monoclinic ZrO2 (P21/c), F on O's site, charge 0, spin 1/2, on the O site with 3 Zr at a mean 2.09 Å, about C1 symmetry, nucleus: Zr with 7 O at 2.07 to 2.29 Å, 3.32 Å from the atom with the most spin by r2SCAN on HSE06 geometries (remark: hardly checked against measurements for such a metal; much of the isotropic part may be the PAW potential's error; the isotropic part is numerically unsure by about 3 MHz; the orbital term is left out, and may be large; the isotropic part lacks core polarization; in a test radical the isotropic part was over 25% off the all-electron value) => isotropic hyperfine parameter a for zirconium-91 12.4 MHz
ordered Hf0.5Zr0.5O2 (Pc, monoclinic), Ga_{Hf} center, polar orthorhombic phase, Hf and Zr in alternate (001) planes, charge 0, spin 1/2, about C1 symmetry, nucleus: Zr with 7 O at 2.01 to 2.36 Å, 2.36 Å from the atom with the most spin by PBEsol on HSE06 geometries (remark: a lower, rearranged state exists; the isotropic part is numerically unsure by about 3 MHz; the isotropic part lacks core polarization) => isotropic hyperfine parameter a for zirconium-91 4.70 MHz